Computed values

4H-SiC in P63mc, P on Si's site next to interstitial O, 4H polytype, charge +1, on the Si site with 4 C at 1.88 to 1.89 Å and the C site with 4 Si at 1.88 to 1.90 Å / DFT (r2SCAN) / Bader charge of Si (one atom 3.5 Å from the defect's centre): 2.72 e / Bader charge of C (one atom 3.6 Å from the defect's centre): -2.75 e / Bader charge of C (one atom 3.7 Å from the defect's centre): -2.69 e / Bader charge of Si (one atom 3.9 Å from the defect's centre): 2.73 e / Bader charge of Si (one atom 4.2 Å from the defect's centre): 2.72 e
beta-Si3N4 in P63/m, vacancy of N, charge +1, on the N site with 3 Si at 1.73 Å / DFT (r2SCAN) (remark: the vacancy's electrons may be shared out unevenly) / Bader charge of Si (mean over 3 atoms 1.7 Å from the defect's centre): 2.49 e / Bader charge of N (mean over 11 atoms 2.8 Å from the defect's centre): -2.30 e / Bader charge of Si (mean over 2 atoms 3.4 Å from the defect's centre): 3.09 e
alpha-quartz SiO2 in P3221, C on O's site next to C on O's site, charge 0, atom: Si with 3 O at 1.60 to 1.63 Å and 1 C at 1.86 Å, 1.9 Å from the defect / DFT (r2SCAN) / Bader charge of Si (ground state): 3.11 e / change in the Bader charge of Si (from the perfect crystal): -0.12 e
bare CoSi2(111), ending in a Si-Co-Si trilayer, surface Si atom (bonded to 3 Co and Si, and to N of the adsorbate; 0.3 Å above the adsorbate-free surface's top heavy atom; one of 2 alike) beside reacted Ta(NMe2)5 (split into C8H24N4Ta (on Co and Si) and C2H6N (on Si)), coverage 0.91 per nm² / r2SCAN on r2SCAN+rVV10 geometries (remark: other products may be lower) / Bader charge of Si (ground state): 0.95 e / Bader charge of Si (with the core hole, counting its charge): 0.11 e / range of the initial-state Si 2p3/2 shifts over the like atoms (highest less lowest): 0.16 eV
Si₀.₅Ge₀.₅(100)-2×1 with 1 ML of H (one on every dimer atom), surface Si atom (bonded to H and Ge, and to 2 O of the adsorbate; 0.9 Å above the adsorbate-free surface's top heavy atom) beside reacted RuO4 (split into O3Ru (on Ge and Si) and O (on Si)), areal coverage of 0.82 per square nanometer / r2SCAN on r2SCAN+rVV10 geometries (remark: one random arrangement of the alloy; other products may be lower) / Bader charge of Si (ground state): 2.44 e / Bader charge of Si (with the core hole, counting its charge): 1.99 e
bare (001) surface of C54-TiSi₂, surface Si atom (bonded to 4 Ti and Si, and to In of the adsorbate; level with the adsorbate-free surface's top heavy atom; one of 2 alike) beside intact adsorbed InMe3, areal coverage of 0.64 per square nanometer / r2SCAN on r2SCAN+rVV10 geometries (remark: the thin slab distorts; the surface is metastable, as it has a lower form; at best metastable, as a reacted form is lower) / Bader charge of Si (ground state): -0.59 e / Bader charge of Si (with the core hole, counting its charge): -1.05 e
0.25 ML O(hcp)/Ru(0001)-(2×2), Si atom (bonded to C and 3 Cl) of intact adsorbed Si(nPr)Cl3, areal coverage of 0.99 per square nanometer / r2SCAN on r2SCAN+rVV10 geometries (remark: at best metastable, as a reacted form is lower) / Bader charge of Si (ground state): 2.81 e / Bader charge of Si (with the core hole, counting its charge): 1.87 e / adsorbate's gain of Bader electrons with the core hole (which overstates the charge transfer): 0.62
hydroxylated monoclinic HfO₂(1̄11) surface (2.3 terminal OH/nm², 2.3 bridging OH/nm²), Si atom (bonded to 3 H and N, and to O of the surface) of intact adsorbed SiH3(NiPr2), areal coverage of 0.76 per square nanometer / r2SCAN on r2SCAN+rVV10 geometries / Bader charge of Si (ground state): 2.87 e / Bader charge of Si (with the core hole, counting its charge): 2.35 e / adsorbate's gain of Bader electrons with the core hole (which overstates the charge transfer): 0.33
bare Si(100), with buckled dimers (p(2×2)), surface Si atom (bonded to 3 Si, and to N of the adsorbate; 0.4 Å below the adsorbate-free surface's top heavy atom; one of 2 alike) beside intact adsorbed Ti(NMe2)4, coverage 0.85 per nm² / r2SCAN on r2SCAN+rVV10 geometries (remark: partly dissociated, with a bond stretched by over 18%) / Bader charge of Si (ground state): 0.41 e / Bader charge of Si (with the core hole, counting its charge): -0.50 e
bare Mo(110), Si atom (in C3H9Si; bonded to 3 C, and to 3 Mo of the surface) of the adsorbed product of the step SiHMe3 → SiMe3* + H*, coverage 0.89 per nm² / r2SCAN on r2SCAN+rVV10 geometries (remark: the product may have lower forms) / Bader charge of Si (ground state): 1.77 e / Bader charge of Si (with the core hole, counting its charge): 0.94 e / adsorbate's gain of Bader electrons with the core hole (which overstates the charge transfer): 0.85
clean (111) surface of aluminum, Si atom (in ClH2Si; bonded to 2 H and Cl, and to Al of the surface) of reacted SiH2Cl2 (split into ClH2Si (on Al) and Cl (on Al)), areal coverage of 0.91 per square nanometer / r2SCAN on r2SCAN+rVV10 geometries (remark: other products may be lower) / Bader charge of Si (ground state): 1.36 e / Bader charge of Si (with the core hole, counting its charge): 0.85 e / adsorbate's gain of Bader electrons with the core hole (which overstates the charge transfer): 0.62
pristine α-Al₂O₃(0001), Si atom (in SiH2; bonded to 2 H, and to 3 O of the surface) of reacted SiH2Cl2 (split into SiH2 (on O) and 2 × Cl (on Al)), areal coverage of 0.73 per square nanometer / r2SCAN on r2SCAN+rVV10 geometries (remark: other products may be lower) / Bader charge of Si (ground state): 2.92 e / Bader charge of Si (with the core hole, counting its charge): 2.47 e / adsorbate's gain of Bader electrons with the core hole (which overstates the charge transfer): 0.50
sinoite (disilicon dinitride oxide), B-on-Si substitution (BSi), charge -1, atom: Si with 1 O at 1.63 Å and 3 N at 1.71 to 1.74 Å, 2.8 Å from the defect / DFT (r2SCAN) / Bader charge of Si (ground state): 3.12 e / change in the Bader charge of Si (from the perfect crystal): -0.01 e
pristine (010) facet of Pnma NiSi (smallest lattice constant b), surface Si atom (bonded to 4 Ni and Si, and to W of the adsorbate; 0.1 Å above the adsorbate-free surface's top heavy atom) beside reacted WCl6 (split into Cl4W (on Ni and Si) and 2 × Cl (on Si)), areal coverage of 0.89 per square nanometer / r2SCAN on r2SCAN+rVV10 geometries (remark: the thin slab distorts; the surface is metastable, as it has a lower form; other products may be lower) / Bader charge of Si (ground state): 0.34 e / Bader charge of Si (with the core hole, counting its charge): -0.46 e
MoSi2 in I4/mmm, C11b structure / DFT (r2SCAN) / Bader charge of Si (on the site beside 5 Si and 5 Mo): -0.06 e / Bader charge of Mo (on the site beside 10 Si): 0.12 e
titanium diboride in P6/mmm, No. 191, vacancy-mediated Si diffusion, substitutional on the Ti site, paired with V_Ti / DFT (r2SCAN) / Bader charge of Si (in the lowest state): 1.86 e / magnetic moment of Si (in the lowest state): 0.0 μB / relaxation volume (in the lowest state): -0.8 Å³ / shortest Si-B distance (in the lowest state): 2.03 Å
zircon-type hafnium silicate, Y-on-Hf substitution (YHf), charge -1, atom: Si with 4 O at 1.61 to 1.63 Å, 3.0 Å from the defect / DFT (r2SCAN) / Bader charge of Si (ground state): 3.19 e / change in the Bader charge of Si (from the perfect crystal): 0.00 e
clean (0001) surface of cobalt, Si atom (in ClSi; bonded to Cl, and to 3 Co of the surface) of reacted Si2Cl6 (split into Cl3Si2 (on Co) and 3 × Cl (on Co)), areal coverage of 1.19 per square nanometer / r2SCAN on r2SCAN+rVV10 geometries (remark: other products may be lower) / Bader charge of Si (ground state): 1.06 e / Bader charge of Si (with the core hole, counting its charge): 0.19 e / adsorbate's gain of Bader electrons with the core hole (which overstates the charge transfer): 1.51
bare TiN(100), Si atom (in H9NSi3; bonded to 4 H and N, and to N of the surface) of reacted trisilylamine (rearranged), coverage 0.86 per nm² / r2SCAN on r2SCAN+rVV10 geometries (remark: other products may be lower) / Bader charge of Si (ground state): 2.81 e / Bader charge of Si (with the core hole, counting its charge): 1.97 e / adsorbate's gain of Bader electrons with the core hole (which overstates the charge transfer): 0.71
bare amorphous InGaZnO4, Si atom (in H8NSi3; bonded to 2 H and N, and to O of the surface) of reacted trisilylamine (split into H8NSi3 (on O and Zn) and H (on Ga)), coverage 0.86 per nm² / r2SCAN on r2SCAN+rVV10 geometries (remark: one small patch, and a learned potential made the glass; other products may be lower) / Bader charge of Si (ground state): 2.88 e / Bader charge of Si (with the core hole, counting its charge): 2.46 e / adsorbate's gain of Bader electrons with the core hole (which overstates the charge transfer): 0.32
(OH + H)/Ge(100)-(2×1) (one pair per dimer, all OH on one side of the row), Si atom (in C3H9Si; bonded to 3 C, and to O of the surface) of reacted SiMe3Cl (split into C3H9Si (on O) and Cl (with no bond to the surface)), areal coverage of 0.78 per square nanometer / r2SCAN on r2SCAN+rVV10 geometries (remark: other products may be lower) / Bader charge of Si (ground state): 2.89 e / Bader charge of Si (with the core hole, counting its charge): 2.13 e / adsorbate's gain of Bader electrons with the core hole (which overstates the charge transfer): 0.22